DFT results

Task: estimate the r2SCAN result for a neutral P-on-Mo antisite (site 3 of 4) in Mo₄WTaP₆ (P1, no. 1) (36-atom simulation cell).
Answer: density of states within about 0.4 eV of the Fermi level 0.413 states/eV per atom

Task: estimate the HSE06+D3(BJ) result for a neutral Te-on-Se antisite (site 3 of 7) in Pt₅Se₇Te₃ (Cm, no. 8) (45-atom simulation cell).
Answer: density of states within about 0.4 eV of the Fermi level 0.234 states/eV per atom

Task: estimate the optB88-vdW result for a neutral Ir vacancy (next to 12 Ir) in Ir7In (Fm-3m) (32-atom cell).
Answer: density of states within about 0.4 eV of the Fermi level 0.824 states/eV per atom

Q: What does r2SCAN give for an Ag dopant on an Au site in AuSrP (P6̄m2, no. 187) (25% Ag substitution)?
A: The density of states within about 0.4 eV of the Fermi level is 0.203 states/eV per atom.